Compound	System	Method	Remark	ΔEB(Zn 1s, initial state) with respect to the pristine-film Zn average [eV]	Initial-state Zn 1s core-level binding energy shift relative to the same atom in the defect-free structure [eV]
InGaZnO₄ (amorphous, quench rate = 3 K/ps)	Zn atom (bonded to 4 O; to 5 O without the defect; 3.65 Å from the defect) at an O vacancy (charge +2; the missing O was bonded to 1 Ga and 2 Zn; nearest metals Ga at 2.0 Å, Zn at 2.1 Å, Zn at 2.7 Å, Ga at 3.1 Å and Ga at 3.1 Å)	DFT-r2SCAN	not checked against measurements; a learned potential made the glass; the structure isn't a minimum in HSE06; includes a lasting rearrangement of the glass; without the cell's charged background, about 0.2 eV higher per unit of positive charge; with the core hole its sign may differ	0.20	0.03